| compound | system | theory | remark | result |
|---|---|---|---|---|
| AbA/CaC/BcB/CaC/AbA/BcB stacking of 6-layer WS2 | sites labeled bottom to top, uppercase for anions and lowercase for cations | rev-vdW-DF2 with spin-orbit coupling | not checked against measurements | share of the valence band maximum on layer 6 from the bottom 14 %; conduction band minimum relative to the vacuum above (at 0.53 of the way from Γ to K) -4.539 eV; share of the conduction band minimum on layer 1 from the bottom 5 %; share of the conduction band minimum on layer 2 from the bottom 21 %; share of the conduction band minimum on layer 3 from the bottom 42 %; share of the conduction band minimum on layer 4 from the bottom 24 % |
| 6-layer stack of BN in Ab Bc Ca Bc Ca Bc stacking | sites labeled bottom to top, uppercase for anions and lowercase for cations | rev-vdW-DF2 with spin-orbit coupling | not checked against measurements | share of the valence band maximum on layer 6 from the bottom 0.00 %; conduction band minimum relative to the vacuum above (at M) -1.770 eV; share of the conduction band minimum on layer 1 from the bottom 5 %; share of the conduction band minimum on layer 2 from the bottom 16 %; share of the conduction band minimum on layer 3 from the bottom 46 %; share of the conduction band minimum on layer 4 from the bottom 20 % |